Computed values

DD-PBE0 on HSE06 geometries run on rutile GeO2, Si dopant on a Ge site complexed with a Ga dopant on a Ge site (Si_Ge–Ga_Ge), charge 0, spin 1/2, about Cs symmetry, nucleus: Ge with 6 O at 1.88 to 1.93 Å, 4.29 Å from the atom with the most spin finished: nuclear quadrupole coupling constant C_Q of ⁷³Ge = 15.7 MHz, Voronoi spin population of the atom = -0.001 electrons